Task: estimate the HISS result for the (11-20) surface of CdZn4Se2Te3 (space group R3m) (8.4 Å film).
Answer: calculated lowest direct band-gap energy E_dir 2.842 eV

Task: estimate the r²SCAN-L result for the neutral germanium vacancy (VGe) (site 11 of 11) in triclinic SnGe11Si4 (space group P1, triclinic) (simulation box of 32 atoms).
Answer: DOS near EF (about ±0.4 eV) 0.189 states/eV per atom

Q: What does SevenNet-l3i5 (machine-learned potential) give for tetragonal Rb2TeO2F4 (space group I4/m, tetragonal)?
A: The mean atomic volume is 20.8 Å3/atom.

Task: estimate the v2-sregTM result for copper on the rhodium site (CuRh) in monoclinic Ru5Rh2Al7 (space group P2/m, monoclinic) (1/4 substitution).
Answer: DOS near EF (about ±0.4 eV) 0.544 states/eV per atom

Task: estimate the HSE06 result for trigonal AuCuIn2Sn4 (space group P3m1, trigonal).
Answer: DOS near EF (about ±0.4 eV) 0.407 states/eV per atom

Q: What does PET-OMat-S (machine-learned potential) give for orthorhombic Co2NiPd2Si10 (space group Immm, orthorhombic)?
A: The polycrystalline shear modulus in the Voigt-Reuss-Hill approximation is 32.50 GPa, the Hill-averaged Young's modulus is 90.64 GPa, the ω_max(Γ) of the simulation cell is 374.7 cm^-1, the mixing energy relative to Co2Ni3Si10 and Co2Pd3Si10 in the Immm structure is 0.636 meV atom⁻¹, the Poisson's ratio (Voigt–Reuss–Hill average) is 0.394 and the polycrystalline P-wave velocity is 5.954 km s⁻¹.

Q: What does HSE06 give for the (100) surface of monoclinic Cs2SrSn2S4 (space group C2/m, monoclinic) (7.9 Å thin film)?
A: The γ_surf is 0.12 J/m².

Task: estimate the HSE06 result for the (010) surface of Mg2Cd3S5 (space group Imm2) (10.2 Å film).
Answer: calculated lowest direct band-gap energy E_dir 2.921 eV